CoPt2Pd2 (space group I4/mmm), (110) surface, 7.6 Å film; r²SCAN; total magnetic moment per atom: 0.66 μB/atom
orthorhombic yttrium nickelate; LDA; total magnetic moment per atom: 0.11 μB/atom
Ag3MnS4(1 0 0) surface (space group I-42m), 11.2 Å thick film; PBEsol; total magnetic moment per atom: 0.25 μB/atom
Sc7Y3, slab cut parallel to the (100) plane, parent-cubic {110} orientation, thickness of about 8 Å, with replacement of the outermost scandium by titanium; HSE06; total magnetic moment per atom: 0.49 μB/atom
PdCrAs (space group Pnma); HSE06; total magnetic moment per atom: 1.07 μB/atom
Cs2MnCl6 (space group Fm-3m); PBEsol+SOC; total magnetic moment per atom: 0.33 μB/atom
NiF5 (space group C2/c); LDA; total magnetic moment per atom: 0.19 μB/atom
Al5Ni2Co2Ir(1 1 0) surface (space group P4mm), 4.1 Å thick film; r²SCAN; total magnetic moment per atom: 0.33 μB/atom
FeBaTeO6(11-20) surface (space group P312), 10.2 Å thick film; r2SCAN+rVV10; total magnetic moment per atom: 0.44 μB/atom
PdFe5 (space group P2/m); HSE12s; total magnetic moment per atom: 2.77 μB/atom
SrBa, slab cut parallel to the (001) plane, about 10 Å thick, with europium in place of the outermost strontium; PBEsol+SOC; total magnetic moment per atom: 1.83 μB/atom
Sn3Ga4Co6Ge (space group C2); r²SCAN; total magnetic moment per atom: 0.23 μB/atom